## monoclinic InScSi$_2$O$_7$ in C2, V$_{Si}$ (q = 0), 33-atom supercell, referenced to the pure elements
DFT-PBEsol results
defect formation energy: 15.49 eV

## wurtzite SiC, C$_{i}$ (q = 0), 36-site supercell
revPBE results
total spin magnetic moment of the cell: 1.926 Bohr magnetons
largest on-site spin moment: 0.213 Bohr magnetons

## orthorhombic molybdenum rhenium sulfide MoReS$_4$ in Pmma
DFT (LDA) results
mean density of states in a window of roughly ±0.4 eV centred on E$_F$: 0.408 states/eV per atom

## Hf2ZrS2Se4 in Cm
optB88-vdW results
remark: doubtful
average electron effective mass: 0.53 m0

## monoclinic Ga$_{15}$Ge$_2$As$_{10}$Sb$_3$ in Cm, pair in the close arrangement
PET-MAD-S 1.6+D3(BJ) (machine-learned potential) results
pair interaction energy (negative = attractive): 0.286 eV

## monoclinic In$_6$Se$_5$S in Cm, atomically thin sheet, 1L
HSE06@PBE results
remark: doubtful
ionization potential (IP): 6.53 eV

## hexagonal close-packed Os, H$_{i}$ (q = 0), 36-atom supercell at +1.5% (0001) epitaxial strain
DFT (r2SCAN) results
mean density of states in a window of roughly ±0.4 eV centred on E$_F$: 0.537 states/eV per atom

## InS in C2/m, sheet, 1 layer
PBEsol+D3 results
electron affinity: 3.63 eV

## hexagonal intermetallic MnBi in P6$_3$/mmc, (11$\bar{2}$0) facet, 6.3 Å thin film
DFT (LDA) results
mean density of states in a window of roughly ±0.2 eV centred on E$_F$: 0.656 states/eV per atom
spin polarization P close to the Fermi level: -4.94 %
largest on-site spin moment: 3.547 Bohr magnetons

## tetragonal indium gallium aluminum nitride In$_2$GaAlN$_4$ in I$\bar{4}$, Al$_{In}$ (q = 0) (site 1 of 2), 32-site supercell
PBE0@PBE results
calculated largest gap near E$_F$: 2.829 eV
calculated gap between the highest occupied and lowest unoccupied levels: 2.829 eV

## monoclinic tantalum molybdenum oxide TaMoO$_4$ in P2$_1$/c
DFT-PBE results
shortest interatomic distance: 2.001 angstrom

## orthorhombic titanium vanadium oxide TiVO$_4$ in Pmn2$_1$, (100) facet, 5.8 Å thin film
DFT (r2SCAN) results
ionization potential (IP): 5.01 eV

## scandium selenide ScSe, (110)-oriented film, roughly 12 Å in thickness, outermost Se sites occupied by S
DFT (LDA) results
mean density of states in a window of roughly ±0.2 eV centred on E$_F$: 0.598 states/eV per atom

## rhombohedral ordered In$_{0.5}$Ga$_{0.5}$S in R3m, atomically thin sheet, 3-layer-thick film
DFT (LDA) results
calculated minimum direct band gap: 1.016 eV

## hexagonal MoP, (11$\bar{2}$0) facet, 4.9 Å thin film
optB86b-vdW results
E$_{vac}$ − E$_F$: 4.92 eV

## hexagonal calcium mercury antimonide CaHgSb in P$\bar{6}$2m, (10$\bar{1}$0) facet, 6.9 Å thin film
PBE+D3 results
E$_{vac}$ − E$_F$: 3.87 eV

## BiSbSe$_2$Te, atomically thin sheet
DFT (r2SCAN) results
lattice parameter a: 4.186 angstrom
distance between the outermost atomic planes: 7.021 angstrom

## HfTaSi2 in R-3m, (11-20) surface, 5.5 Å film
DFT-PBEsol results
surface formation energy: 2.14 J m-2

## orthorhombic ordered Ga$_{0.2}$Al$_{0.8}$P in Imm2
HSE06@PBE results
calculated bandgap energy: 2.28 eV

## ordered Mg$_{0.5}$Zn$_{0.5}$Se, (11$\bar{2}$0)-oriented film, roughly 10 Å in thickness, outermost Se sites occupied by O
HSE06@PBE results
ionization potential (IP): 6.11 eV

## InSbTe$_3$, V$_{Sb}$ (q = 0) in a sheet, 20-site supercell
DFT (r2SCAN) results
remark: doubtful
E$_{vac}$ − E$_F$: 5.13 eV

## ZrIn3N4 in Pm-3m
DFT-PBE results
bulk elastic modulus: 163 GPa

## AlBNP in P-6m2
DFT (LDA) results
calculated gap between the highest occupied and lowest unoccupied levels: 0.114 eV

## monoclinic AlSc$_3$GaInN$_6$ in Cm
LAK results
remark: doubtful: it includes the strain energy of another functional's geometry
formation enthalpy: -1.26 eV/atom

## GeSiO4 in C2221, (110) surface, 15.2 Å film
DFT-PBE results
electron affinity: 4.13 eV

## alpha-GeTe, (11$\bar{2}$0) facet, 6.2 Å thin film
optB88-vdW results
electron affinity: 4.28 eV
lab value: GeTe (R3m): electron affinity = 4.2 eV (2e+20 carriers per cm³, from Al-Al2O3-GeTe junction, tunnelling)

## zinc-blende ZnS in F-43m, (110) surface, 15.1 Å film
optB88-vdW results
remark: doubtful: it includes the strain energy of another functional's geometry
surface formation energy: 0.64 J m-2

## intermetallic Pt$_3$Zn, (111)-oriented film, roughly 9 Å in thickness, outermost Zn sites occupied by Al
DFT-PBEsol results
calculated bandgap energy: 0.00 eV

## orthorhombic intermetallic MnFeCo in Fmm2
DFT-PBE results
mean density of states in a window of roughly ±0.2 eV centred on E$_F$: 1.412 states/eV per atom
average band velocity magnitude at E$_F$: 2.452 10⁵ m/s
spin polarization P close to the Fermi level: 18.31 %
largest on-site spin moment: 2.289 Bohr magnetons

## monoclinic HfGeSi$_2$O$_8$ in C2, V$_{O}$ (q = 0) (3-fold site), 24-site supercell
DFT-PBEsol results
maximum change in position of a host atom: 0.699 angstrom

## orthorhombic RuSeTe in Pmn2$_1$, (100) facet, 5.9 Å thin film
optB86b-vdW results
calculated bandgap energy: 0.00 eV

## rhombohedral lithium iridium rhenium oxide Li$_2$IrReO$_6$ in R3, Nb$_{Re}$, 1/4 substitution
DFT-PBE results
remark: doubtful: it includes the strain energy of another functional's geometry
ΔE$_{sub}$: -2.58 eV